monoclinic Sn6AsTe3S2 (C2/m, #12)
functional: r2SCAN+SOC
density of states within about 0.4 eV of the Fermi energy: 0.300 states/eV per atom

ZrNi2Si2 (I4/mmm), W substituting for Zr, 1 in 5
functional: r2SCAN
density of states within about 0.4 eV of the Fermi energy: 0.542 states/eV per atom